Computed values

Task: estimate the DFT (PBEsol) result for Ca4Bi4O8IBr3 (space group No. 8) (-0.5% (010) biaxial strain).
Answer: theoretical minimum vertical band gap 3.222 eV